DFT results

Formula & Space group & System & Theory & Result \\
\hline
chalcopyrite copper indium diselenide & - & silicon substitutional on indium, site fraction 1/8 & DFT (PBEsol) & calculated gap between filled and empty levels 0.000 eV \\
cubic Hg4Te3Se & P-43m & neutral selenium vacancy, 32-atom simulation cell & DFT (PBEsol) & calculated gap between filled and empty levels 0.017 eV \\
LaTaO4 & Cmc21 & P substituting for O (site 1 of 4), 6.25% P & hybrid DFT (HSE06) & calculated gap between filled and empty levels 1.629 eV; net spin moment of the cell 1 μB; largest spin moment on one atom 0.322 μB \\
rhombohedral In4P3As & R3m & antimony substitutional on arsenic, site fraction 1/4 & DFT-LDA & calculated gap between filled and empty levels 0.000 eV \\